amorphous oxide of In and Zn in the atomic ratio 1:2, 48 Zn atoms, pristine, quenched model 2 by r2SCAN (remark: not checked against measurements; a learned potential made the glass) → initial-state Zn 1s XPS shift (std. dev. over atoms) 0.33 eV, minimum initial-state Zn 1s binding energy shift relative to the mean -0.74 eV, max. initial-state Zn 1s BE shift (vs. the mean of these Zn atoms) 0.77 eV
non-crystalline InGaZnO<sub>4</sub> formed by cooling at 3 kelvin per picosecond, 24 Zn atoms, pristine, quenched model 5 by r2SCAN (remark: not checked against measurements; a learned potential made the glass) → initial-state Zn 1s XPS shift (std. dev. over atoms) 0.27 eV, minimum initial-state Zn 1s binding energy shift relative to the mean -0.60 eV, max. initial-state Zn 1s BE shift (vs. the mean of these Zn atoms) 0.55 eV